DFT results

As2MnNb (space group P-3m1), (11-20) surface plane, 6.8 Å thin film by GGA-PBEsol → N(E) within ~0.2 eV of EF 0.815 states/eV per atom, spin polarisation near the Fermi level -25.43 %, largest atomic spin magnetic moment 3.398 Bohr magnetons